optB88-vdW on rev-vdW-DF2 geometries run on bare (111)-oriented copper surface, ordered monolayer of the carboxylic acid C12H22O2 (R-COOH → RCOO* + ½ H2, R = undec-10-enyl), 5.21 molecules/nm², 2 per cell (remark: not checked against measurements) finished: energy change per molecule on reaction of the gas with the uncoated surface (negative if energy is released) = -1.90 eV
optB88-vdW on rev-vdW-DF2 geometries run on bare (0001)-oriented cobalt surface, ordered monolayer of the phosphonic acid C4H11O3P (R-PO(OH)2 → RPO3* + H2, R = butyl), 4.76 molecules/nm², 1 per cell (remark: not checked against measurements) finished: energy change per molecule on reaction of the gas with the uncoated surface (negative if energy is released) = -1.99 eV